ZrAgAl$_{2}$ (P4/mmm, #123)
functional: GGA-PBEsol
elastic constant C13: 82.98 GPa
elastic constant C33: 169.6 GPa
elastic constant C44: 79.68 GPa
Poisson's ratio (Hill average): 0.263
longitudinal speed of sound in a polycrystal: 5.758 km/s
transverse speed of sound in a polycrystal: 3.263 km/s

SrSiN$_{2}$ (I$\bar{4}$2d, #122)
functional: GGA-PBEsol
elastic constant C13: 106.3 GPa
elastic constant C33: 140.1 GPa
elastic constant C44: 92.09 GPa
Poisson's ratio (Hill average): 0.280
longitudinal speed of sound in a polycrystal: 7.148 km/s
transverse speed of sound in a polycrystal: 3.954 km/s

Zr2O (P-3m1)
functional: r²SCAN
elastic constant C13: 113.7 GPa
elastic constant C33: 292.0 GPa
elastic constant C44: 99.03 GPa
Poisson's ratio (Hill average): 0.262
longitudinal speed of sound in a polycrystal: 6.651 km/s
transverse speed of sound in a polycrystal: 3.775 km/s

B$_{4}$PAsSb$_{2}$ (I$\bar{4}$2m, #121)
functional: GGA-PBEsol
elastic constant C13: 68.95 GPa
elastic constant C33: 244.8 GPa
elastic constant C44: 125.5 GPa
Poisson's ratio (Hill average): 0.167
Vickers hardness (empirical estimate): 16.26 GPa
longitudinal speed of sound in a polycrystal: 7.046 km/s

MgCd2ZnS4 (P-42m)
functional: GGA-PBEsol
elastic constant C13: 56.20 GPa
elastic constant C33: 78.37 GPa
elastic constant C44: 30.37 GPa
Poisson's ratio (Hill average): 0.354
longitudinal speed of sound in a polycrystal: 4.756 km/s
transverse speed of sound in a polycrystal: 2.260 km/s

Al2CTe (I-42d)
functional: GGA-PBEsol
elastic constant C13: 77.65 GPa
elastic constant C33: 123.1 GPa
elastic constant C44: 80.06 GPa
Poisson's ratio (Hill average): 0.264
longitudinal speed of sound in a polycrystal: 6.162 km/s
transverse speed of sound in a polycrystal: 3.491 km/s

FeZnSn$_{2}$O$_{6}$ (R3, #146)
functional: GGA-PBEsol
elastic constant C13: 108.1 GPa
elastic constant C33: 205.7 GPa
elastic constant C44: 33.57 GPa
largest spin moment on one atom: 3.521 μB
Poisson's ratio (Hill average): 0.369
longitudinal speed of sound in a polycrystal: 5.875 km/s

Li$_{2}$TlSbO$_{4}$ (I$\bar{4}$2m, #121)
functional: GGA-PBEsol
elastic constant C13: 40.87 GPa
elastic constant C33: 61.44 GPa
elastic constant C44: 7.16 GPa
Poisson's ratio (Hill average): 0.386
longitudinal speed of sound in a polycrystal: 3.475 km/s
transverse speed of sound in a polycrystal: 1.499 km/s

RbNaMg$_{2}$P$_{2}$ (P4mm, #99)
functional: GGA-PBEsol
elastic constant C13: 15.80 GPa
elastic constant C33: 24.03 GPa
elastic constant C44: 9.99 GPa
Poisson's ratio (Hill average): 0.239
longitudinal speed of sound in a polycrystal: 4.334 km/s
transverse speed of sound in a polycrystal: 2.538 km/s

K$_{2}$AuF (R$\bar{3}$m, #166)
functional: HSE
elastic constant C13: 13.30 GPa
elastic constant C33: 36.57 GPa
elastic constant C44: 13.06 GPa
Poisson's ratio (Hill average): 0.295
longitudinal speed of sound in a polycrystal: 2.539 km/s
transverse speed of sound in a polycrystal: 1.369 km/s

Li4RaSb2 (R-3m)
functional: HSEsol
elastic constant C13: 9.72 GPa
elastic constant C33: 72.13 GPa
elastic constant C44: 18.39 GPa
Poisson's ratio (Hill average): 0.190
longitudinal speed of sound in a polycrystal: 3.670 km/s
transverse speed of sound in a polycrystal: 2.271 km/s

Ca$_{2}$MgSe$_{3}$ (P$\bar{3}$m1, #164)
functional: GGA-PBEsol
elastic constant C13: 35.65 GPa
elastic constant C33: 97.86 GPa
elastic constant C44: 39.95 GPa
Poisson's ratio (Hill average): 0.241
longitudinal speed of sound in a polycrystal: 5.064 km/s
transverse speed of sound in a polycrystal: 2.957 km/s

LaCuAuAg (R3m, #160)
functional: GGA-PBEsol
elastic constant C13: 63.45 GPa
elastic constant C33: 99.15 GPa
elastic constant C44: 30.16 GPa
Drude plasma energy (mean over directions): 4.329 eV
Drude plasma energy (in the basal plane): 4.819 eV
Drude plasma energy (along c): 3.125 eV

Ru2GaAl (P4/mmm)
functional: GGA-PBEsol
elastic constant C13: 169.5 GPa
elastic constant C33: 335.8 GPa
elastic constant C44: 134.8 GPa
Drude plasma energy (mean over directions): 7.338 eV
Drude plasma energy (in the basal plane): 7.374 eV
Drude plasma energy (along c): 7.266 eV

Ti$_{4}$Pt$_{4}$PbSi$_{3}$ (I$\bar{4}$2m, #121)
functional: GGA-PBEsol
elastic constant C13: 135.1 GPa
elastic constant C33: 233.2 GPa
elastic constant C44: 83.60 GPa
Poisson's ratio (Hill average): 0.322
longitudinal speed of sound in a polycrystal: 5.066 km/s
transverse speed of sound in a polycrystal: 2.596 km/s

Be$_{2}$Cd$_{2}$STe$_{3}$ (P$\bar{4}$m2, #115)
functional: GGA-PBEsol
elastic constant C13: 44.59 GPa
elastic constant C33: 81.60 GPa
elastic constant C44: 22.83 GPa
Poisson's ratio (Hill average): 0.330
longitudinal speed of sound in a polycrystal: 3.914 km/s
transverse speed of sound in a polycrystal: 1.973 km/s

BaMgSnSe$_{4}$ (P4/nbm, #125)
functional: GGA-PBEsol
elastic constant C13: 10.56 GPa
elastic constant C33: 60.30 GPa
elastic constant C44: 8.55 GPa
Poisson's ratio (Hill average): 0.276
longitudinal speed of sound in a polycrystal: 2.961 km/s
transverse speed of sound in a polycrystal: 1.648 km/s

Y$_{2}$RuMg (P4/mmm, #123)
functional: GGA-PBEsol
elastic constant C13: 44.27 GPa
elastic constant C33: 52.79 GPa
elastic constant C44: 33.36 GPa
Drude plasma energy (mean over directions): 3.728 eV
Drude plasma energy (in the basal plane): 3.466 eV
Drude plasma energy (along c): 4.204 eV

MoRu$_{2}$Ni (P4/mmm, #123)
functional: HSE
elastic constant C13: 253.6 GPa
elastic constant C33: 449.0 GPa
elastic constant C44: 205.1 GPa
Poisson's ratio (Hill average): 0.275
longitudinal speed of sound in a polycrystal: 6.841 km/s
transverse speed of sound in a polycrystal: 3.810 km/s

BaMgPdCd (R3m, #160)
functional: HSEsol
elastic constant C13: 17.49 GPa
elastic constant C33: 51.96 GPa
elastic constant C44: 10.04 GPa
Poisson's ratio (Hill average): 0.325
longitudinal speed of sound in a polycrystal: 3.132 km/s
transverse speed of sound in a polycrystal: 1.596 km/s

LiYSe$_{2}$ (P$\bar{3}$m1, #164)
functional: GGA-PBEsol
elastic constant C13: 11.76 GPa
elastic constant C33: 81.03 GPa
elastic constant C44: 19.90 GPa
Poisson's ratio (Hill average): 0.230
longitudinal speed of sound in a polycrystal: 4.122 km/s
transverse speed of sound in a polycrystal: 2.442 km/s

MgGdPtGe2 (I-4m2)
functional: GGA-PBEsol
elastic constant C13: 74.65 GPa
elastic constant C33: 185.6 GPa
elastic constant C44: 65.04 GPa
largest spin moment on one atom: 6.953 μB
Poisson's ratio (Hill average): 0.275
longitudinal speed of sound in a polycrystal: 4.368 km/s

Cr$_{2}$FeCoAl$_{8}$ (I4/mmm, #139)
functional: GGA-PBEsol
remark: not the ground state
elastic constant C13: 101.6 GPa
elastic constant C33: 189.4 GPa
elastic constant C44: 152.2 GPa
largest spin moment on one atom: 1.775 μB
Poisson's ratio (Hill average): 0.252
longitudinal speed of sound in a polycrystal: 7.366 km/s

ScAgGa (P$\bar{6}$m2, #187)
functional: HISS
elastic constant C13: 45.60 GPa
elastic constant C33: 130.5 GPa
elastic constant C44: 49.11 GPa
Poisson's ratio (Hill average): 0.245
longitudinal speed of sound in a polycrystal: 5.035 km/s
transverse speed of sound in a polycrystal: 2.928 km/s

SrSn2N2 (R-3m)
functional: vdW-DF2
elastic constant C13: 12.29 GPa
elastic constant C33: 22.28 GPa
elastic constant C44: 6.11 GPa
Poisson's ratio (Hill average): 0.295

LaHfNbO$_{6}$ (P$\bar{3}$1c, #163)
functional: GGA-PBEsol
elastic constant C13: 94.99 GPa
elastic constant C33: 147.9 GPa
elastic constant C44: 54.40 GPa
Poisson's ratio (Hill average): 0.327
longitudinal speed of sound in a polycrystal: 5.679 km/s
transverse speed of sound in a polycrystal: 2.882 km/s

ordered Ba$_{0.8}$Sr$_{0.2}$O (I4/m, #87)
functional: GGA-PBEsol
elastic constant C13: 48.65 GPa
elastic constant C33: 139.0 GPa
elastic constant C44: 36.56 GPa
Poisson's ratio (Hill average): 0.284
longitudinal speed of sound in a polycrystal: 4.698 km/s
transverse speed of sound in a polycrystal: 2.580 km/s

LiAgSc$_{2}$Te$_{4}$ (I$\bar{4}$, #82)
functional: GGA-PBEsol
elastic constant C13: 30.42 GPa
elastic constant C33: 38.02 GPa
elastic constant C44: 6.77 GPa
Poisson's ratio (Hill average): 0.421
longitudinal speed of sound in a polycrystal: 2.955 km/s
transverse speed of sound in a polycrystal: 1.089 km/s

Mn$_{2}$FeAl (P4/mmm, #123)
functional: HSE
remark: doubtful: it relaxed to a cell whose proportions differ from the given one's by over 8%
elastic constant C13: 68.58 GPa
elastic constant C33: 140.8 GPa
elastic constant C44: 97.80 GPa
largest spin moment on one atom: 4.075 μB
Poisson's ratio (Hill average): 0.204
longitudinal speed of sound in a polycrystal: 5.782 km/s

Sr2AsCl (R-3m)
functional: GGA-PBEsol
elastic constant C13: 19.44 GPa
elastic constant C33: 39.31 GPa
elastic constant C44: 19.02 GPa
Poisson's ratio (Hill average): 0.247
longitudinal speed of sound in a polycrystal: 3.787 km/s
transverse speed of sound in a polycrystal: 2.194 km/s

AuLiCu$_{2}$ (P4/mmm, #123)
functional: GGA-PBEsol
elastic constant C13: 105.1 GPa
elastic constant C33: 177.8 GPa
elastic constant C44: 67.14 GPa
Drude plasma energy (mean over directions): 7.108 eV
Drude plasma energy (in the basal plane): 7.098 eV
Drude plasma energy (along c): 7.128 eV

Cd$_{3}$MgSTe$_{3}$ (P3m1, #156)
functional: GGA-PBEsol
elastic constant C13: 30.30 GPa
elastic constant C33: 71.07 GPa
elastic constant C44: 10.70 GPa
Poisson's ratio (Hill average): 0.361
longitudinal speed of sound in a polycrystal: 3.420 km/s
transverse speed of sound in a polycrystal: 1.593 km/s